Calculated properties

Ta3ZrVN5 in P3m1 by DFT-PBEsol (remark: without LO-TO splitting) -> highest zone-center phonon 631 cm-1
rhombohedral Sb6O8S in R-3 by DFT-PBEsol -> volume 16.9 Å³/atom
InGaAl2P4 in Amm2, -0.5% biaxial strain in the (001) plane by GFN1-xTB (tight binding) -> volume 22.6 Å³/atom
trigonal Al3BN3Sb in P3m1 by MACE-MPA-0 (machine-learned potential) -> formation energy -0.63 eV/atom
tetragonal La2Zr2O5Te2 in I4/mmm by DFT-HSE06 -> calculated smallest direct gap 1.822 eV
LiNbO3-type lithium metatantalate, uniaxial strain ε = +3% along [0001] by DD-PBE0 -> calculated smallest direct gap 5.759 eV [experiment: unstrained LiTaO3 (R3c): smallest direct gap 4.9 eV (298 K)]
orthorhombic Pd2Ag2Al in Fmmm by DFT-PBEsol -> density of states within about 0.4 eV of the Fermi level 0.275 states/eV per atom
cubic ordered Hf0.25Ti0.75C in Pm-3m by RPA@r2SCAN -> formation energy -0.89 eV/atom